First-principles data

Calculations on Cl6CsV in R-3, no. 148 with DFT (LDA) yield a bulk modulus of 23 GPa. With PET-OMAD-S+D3(BJ) (machine-learned potential), we obtain for ordered Rb0.5K0.5Ba0.5Sr0.5Br3 in R3, no. 146 (remark: without LO-TO splitting) a highest zone-center phonon frequency of 153 cm⁻¹.